PET-OMat-S+D3(BJ) (machine-learned potential) run on 1T-tin disulfide, two-dimensional crystal, 2-layer-thick film finished: cleavage energy = 0.32 J/m²
HSE06@PBE run on orthorhombic Al2 As1 Ga2 P3 in Amm2, P(As)^{×}, 32-atom supercell finished: computed widest gap near the Fermi level = 2.096 eV, computed gap between filled and empty levels = 2.096 eV
PBE+U run on monoclinic ZrTiO4 (zirconium titanate) in P21/m, (010) surface, slab thickness = 3.8 Å (remark: doubtful: it includes the strain energy of another functional's geometry) finished: surface energy = 0.45 J/m²
DFT-r2SCAN run on Zr2CN in R-3m, Hf substituting for Zr, 1 in 14 finished: lattice constant a = 3.284 Å, lattice constant c = 16.12 Å, mean distance from the doped site to its 6 nearest neighbours = 2.298 Å, change in volume per atom = -0.350 %